Computed values

| Crystal | Space group | System | Theory | Remark | Result |
|---|---|---|---|---|---|
| SrIr$_{2}$P$_{2}$ | P3$_{2}$21, No. 154 | (10-10) surface, outermost layer P, subsurface IrP, from the bulk band edges | r2SCAN | - | electron affinity χ 4.19 eV |
| beta-NaFeO2-type ZnGeN$_{2}$ | - | V$_{\mathrm{Zn}}$ | r2SCAN with HSE06 band edges | - | E(-/2-) - E$_{VBM}$ 1.45 eV; E$_{CBM}$ - E(-/2-) 1.80 eV |
| Ba$_{2}$Zr$_{7}$O$_{16}$ | R-3, No. 148 | F$_{\mathrm{O}}$, site 18f at 0.01 0.27 0.96 | HSE06 | further charges may be stable | E(+/0) - E$_{VBM}$ 5.01 eV; E$_{CBM}$ - E(+/0) 0.42 eV |
| Al2O3 | Pbcn | interstitial Li, in the growth that favours it most | r2SCAN with HSE06 band edges | further charges may be stable | charge-state +1 formation energy (E$_{F}$ at the VB maximum) 0.86 eV |
| Sb$_{2}$S$_{3}$ | C2/m, No. 12 | (1 0 0) surface, outermost layer S, subsurface Sb and 2 S, from the bulk band edges | HSE06 | - | electron affinity χ 4.14 eV |
| Nb$_{2}$Pd$_{3}$Se$_{8}$ | Pbam, No. 55 | Br$_{\mathrm{Se}}$, site 4h at 0.07 0.38 0.5 | r2SCAN with HSE06 band edges | further charges may be stable | E(+/0) - E$_{VBM}$ 0.80 eV; E$_{CBM}$ - E(+/0) 0.21 eV |
| TeO$_{2}$ | P-1, No. 2 | - | HSE06 | - | calculated electronic band gap of a single layer 4.08 eV |
| Ge2P2S6 | Pc | Cl on S's site, site 2a at 0.48 0.45 0.28 | HSE06 | - | E(+/-) - E$_{VBM}$ 1.38 eV; E$_{CBM}$ - E(+/-) 1.51 eV |